Computed values

[rev-vdW-DF2 on r2SCAN+rVV10 geometries] one Ta atom on free-standing monolayer 1T-PtSe2 with one Se vacancy in the upper face (remark: the same calculation in r2SCAN+rVV10 missed its lab check; may not be converged): transition-state energy relative to the isolated atom, for passage through the sheet = -4.19 eV
[r²SCAN] titanium trialuminide (I4/mmm, No. 139), silicon at the titanium position: partial charge on silicon from Bader analysis = -1.26 e, magnetic moment on the Si atom = 0.0 μ_B, relaxation volume ΔV_rel = 1.6 Å3, d_min(Si-Al) = 2.69 Å
[RPBE//r2SCAN+rVV10] clean Cu(111), inhibitor layer of CF3COOH (bound by CF3COOH → C2O2F3* + ½ H2), slab cell with a surface area of 1.48 nm² (remark: r2SCAN+rVV10 missed its lab check on layers' densities and losses): ΔE per molecule added, θ = 0 → 0.7 nm⁻² = 0.07 eV, ΔE per molecule added, θ = 0.7 → 1.3 nm⁻² = 0.22 eV, ΔE per molecule added, θ = 1.3 → 2 nm⁻² = 0.20 eV, ΔE per molecule added, θ = 2 → 2.7 nm⁻² = 0.40 eV, ΔE per molecule added, θ = 2.7 → 3.4 nm⁻² = 0.37 eV, ΔE per molecule added, θ = 3.4 → 4 nm⁻² = 0.13 eV
[RPBE//rev-vdW-DF2] the reaction CH2CCHCCH* → CH2CCH* + CHC* on Mo(111): activation energy from the adsorbed reactant = 0.61 eV, energy of the activated complex relative to the reactant in the gas phase = -3.08 eV
[HSE06 (relaxed in HSE06)] chlorine incorporated in place of oxygen in an amorphous oxide of In, Ga and Zn in the atomic ratio 4:2:3, per-site values, averaged (remark: a learned potential made the glass; not checked against measurements): reaction energy for filling the oxygen vacancy with ½Cl2 (charge state 0 → +1, Fermi level at the CBM, negative if favorable) = -1.48 eV, reaction energy for filling the oxygen vacancy with ½Cl2 (charge state +2 → +1, Fermi level at the CBM, negative if favorable) = -1.31 eV
[ωB97M-V//r2SCAN+rVV10] WCl5 on a Si(100)-(2×1) slab whose dimers each hold one OH and one H, with all OH on the same side of the row, adsorbed without dissociation, 0.85/nm² (remark: not checked against measurements): electronic adsorption energy ΔE_ads, exothermic negative = -1.57 eV
[r²SCAN] bcc Mo(110) / 7 atomic planes of N-terminated WC-type TaN(0001) / bcc Mo(110) junction, stacking listed from the bottom, 15:14:15 coincidence supercell, up to 0.9% strain, close-packed rows aligned (remark: an idealized interface): d between TaN and overlying molybdenum = 1.42 Å, smallest nitrogen-molybdenum distance between the TaN and the upper Mo = 2.13 Å, smallest tantalum-molybdenum distance between the TaN and the upper Mo = 2.82 Å
[r²SCAN] non-crystalline In–Ga–Zn oxide with [In]:[Ga]:[Zn] = 1:1:2, Zn atom (bonded to 4 O; 3.90 Å from the defect) at an O vacancy holding one H (charge +1; as H on metal; the missing O was bonded to 2 In and 2 Zn; nearest metals Zn at 1.9 Å, In at 2.1 Å, In at 2.5 Å, Zn at 3.0 Å and Ga at 3.4 Å) (remark: not checked against measurements; a learned potential made the glass; without the cell's charged background, about 0.2 eV higher per unit of positive charge; with the core hole its sign may differ): Zn 1s binding energy shift in the initial-state approximation, relative to the Zn mean in the pristine film = 0.40 eV, defect-induced initial-state shift in the Zn 1s binding energy of the same atom = 0.04 eV
[CCSD(T)//ωB97X-D3(BJ)] dissociative electron attachment to gas-phase SiCl2(OSiH3) forming SiH3O⁻ and SiCl2 (remark: not checked against measurements): thermochemical threshold E_th(0 K) = 0.58 eV
[transition-state theory on optB88-vdW//r2SCAN+rVV10] β-Si3N4(0001) with 6.0 × 10¹⁴ cm⁻² OH and 6.0 × 10¹⁴ cm⁻² NH, HfCl4 adsorbed on a full inhibitor layer of (dimethylamino)trimethylsilane (bound by SiMe3(NMe2) + H* → SiC3H9* + C2H7N; 2.0 per nm²), less one molecule per cell,, slab cell with a surface area of 1.50 nm² (remark: not checked against measurements; the slab has a lower form; with estimated vibrations): Arrhenius desorption activation energy of the intact molecule at 250 °C = 1.88 eV, log10(k_des/s⁻¹) for molecular desorption at 150 °C = -4.3, log10(k_des/s⁻¹) for molecular desorption at 250 °C = 0.0, log10(k_des/s⁻¹) for molecular desorption at 350 °C = 2.9
[HSE06-D3(BJ)//r2SCAN+rVV10] H-covered GaN(0001), strained by −3.0% in its plane, reaction H* + H* → H2(g) (recombinative desorption) at two neighbouring top atoms (Ga-H and Ga-H), three-quarters of the surface atoms H-terminated, A = 0.99 nm² per cell (remark: not checked against measurements): E_rxn to fully separated products = 2.57 eV, energy change of reaction up to the adsorbed products = 2.33 eV, ΔE_des of the gaseous product = 0.24 eV
[CCSD(T)-corrected RPA+rSE//r2SCAN+rVV10] CH4 adsorbed on α-cristobalite SiO2(101) with 4.9 single silanols per nm², coverage 0.61 per nm², intact (remark: this method missed its lab check): electronic adsorption energy ΔE_ads, exothermic negative = -0.14 eV